Computed values

compound, symmetry, system, functional, remark, result
"amorphous SiO2 (OH/Si = 1/6, modeled as Si36O75H6)", -, "one He atom, most favorable site in one cell, center to nearest glass atom 3.04 Å before insertion, shortest contact after insertion 3.05 Å for He–O", r²SCAN on r²SCAN+rVV10 geometries, not checked against measurements; the glass is a bond-switching model, "binding energy of the dissolved species in the host (free gas as zero, negative if bound) 0.00 eV"
O2(ads) on O-precovered Ir(111) with an O areal density of 5.8 × 10^14 cm⁻², -, 1.03 nm² surface supercell, rev-vdW-DF2, -, net adsorbate charge (Bader partitioning of the electron density) -0.64 e; adsorption-induced work function shift Δφ 0.22 eV; maximum harmonic vibrational wavenumber of the adsorbate 724 cm-1
beta-Si3N4, P63/m, "iron substitutional on silicon, charge +1, spin 5/2, about Cs symmetry, nucleus: Fe with 4 N at 1.84 to 2.00 Å, part of the defect and with the most spin", DD-PBE0 on HSE06 geometries, a state with opposed spins is lower; not HSE06's ground state, Voronoi atomic spin population ρ 3.820 electrons
SiO2 on 3C-SiC(001), -, "Si atom (bonded to 1 H at 1.44 Å, 1 O at 1.61 Å and 2 C at 1.85 Å; 0.8 Å into the 3C-SiC from the interface) in a stack", HSE, one small model of the interface, ground-state intrinsic atomic orbital (IAO) charge on the silicon atom 1.16 e
gas-phase reaction Al(CH3CH(CH2)CH3)2Cp → Al(CH3CH(CH2)CH3)(CH3)Cp + CH3CHCH2, -, -, ωB97M(2)//PBE0-D3(BJ), not checked against measurements, 298 K enthalpy of reaction 83.4 kJ mol⁻¹
"methylated amorphous SiO2 (a model of SiOCH), with 2.8 Si-CH3 and 1.4 OH per nm², carrying the product of O-H* + Ru(C6H6)(chd) → O-Ru(C6H6)(chd·H)*", -, "H2 adsorbed, cell footprint 1.45 nm², gas pressure set to 10 Pa", transition-state theory on ωB97M-V//r²SCAN+rVV10, not checked against measurements; one patch of a glass that a learned potential made; the slab may have a lower form, "log10 θeq of the intact molecule at 250 °C, neglecting reactions -7.7"
monoclinic InGaZnO4, P2/m, "complex formed by a fluorine substitutional on oxygen and a lithium substitutional on zinc, Ga and Zn ordered in rows, charge +2, spin 1, on the O site with 3 In and 1 Zn at a mean 2.12 Å, about C1 symmetry, nucleus: Ga with 5 O at 1.87 to 2.11 Å, 1.91 Å from the atom with the most spin", PBEsol on HSE06 geometries, -, ⁶⁹Ga quadrupolar coupling constant CQ -10.8 MHz; Voronoi atomic spin population ρ -0.007 electrons
intermediate in the aqueous oxidation of the Si-Si bond of Si(SiH3)2(OH)-SiH3 (a cluster model of silicon) by HO2⁻, -, "no further explicit waters, etchant at 1 mol/L, multistep oxidation; at this point: adduct", ωB97M-V/SMD//B3LYP-D4, -, Si–Si(leaving group) Wiberg bond index 0.85; net atomic charge of the silicon centre from intrinsic atomic orbitals 0.78 e; IAO atomic charge on the departing Si atom 0.29 e